1. a single Co adatom on Mo(110) with Co in a quarter of its top layer: PBEsol (remark: the added element's arrangement is assumed) minimum adatom–Mo distance at the TS of the lowest-barrier hop 2.23 Å, adatom z coordinate at the saddle point of the easiest hop, with the clean surface's topmost atom at z = 0 1.72 Å, Bader charge at the transition state for the most favourable hop -0.29 e, absolute Hirshfeld spin moment of the adatom at the saddle point of the easiest hop 0.92 μ_B
2. single F atom adsorbed on the pristine β-Mo₂N(001) surface: rev-vdW-DF2 shortest distance to an Mo atom at the most stable adsorption site 1.92 Å, z_ad − z_top(clean) at the lowest-energy site 1.73 Å, Bader partial charge at the energetically preferred site -0.67 e, magnitude of the adatom's Hirshfeld magnetic moment (spin only) at the lowest-energy site 0.00 μ_B
3. isolated Mo_ad on pseudomorphic Mo_2ML/Ta(110): r2SCAN+rVV10 (remark: the added element's arrangement is assumed) minimum adatom–Mo distance at the TS of the lowest-barrier hop 2.32 Å, adatom z coordinate at the saddle point of the easiest hop, with the clean surface's topmost atom at z = 0 1.76 Å, Bader charge at the transition state for the most favourable hop -0.10 e, absolute Hirshfeld spin moment of the adatom at the saddle point of the easiest hop 0.00 μ_B